DFT results

At the r2SCAN on HSE06 geometries level, Li on Ga's site next to a vacancy of O in beta-Ga2O3 in C2/m (charge +1, spin 1/2, on the Ga site with 4 O at a mean 1.84 Å and the O site with 3 Ga at a mean 1.91 Å, about C1 symmetry, nucleus: Ga with 4 O at 1.83 to 1.89 Å, 1.89 Å from the atom with the most spin) (remark: the sign means little, as η is near 1) shows a CQ(⁶⁹Ga) of -22.2 MHz.
At the DD-PBE0 on HSE06 geometries level, a Be–vacancy defect pair (Be_Ga–V_Ga) in gallium(III) nitride (charge -2, spin 1, about C1 symmetry, nucleus: Ga with 4 N at 1.92 to 1.95 Å, 3.94 Å from the atom with the most spin) shows a CQ(⁶⁹Ga) of -10.3 MHz and an atomic spin population (Voronoi partitioning) of -0.002 electrons.